[HLE17] tetragonal TaVPt2 (P4/mmm, #123), on the lattice of VCrPt2: N(E) within ~0.4 eV of E_F = 0.787 states/eV per atom
[SOGGA] orthorhombic HfZr2Ru4Ge2Si2 (Immm, #71): N(E) within ~0.4 eV of E_F = 0.617 states/eV per atom
[WC] hexagonal MgNi2Te3 (P6_322, #182), +0.8% biaxial strain in the (0001) plane: N(E) within ~0.4 eV of E_F = 0.646 states/eV per atom
[PBEsol] orthorhombic AgCu2Al3In (Amm2, #38): N(E) within ~0.4 eV of E_F = 0.363 states/eV per atom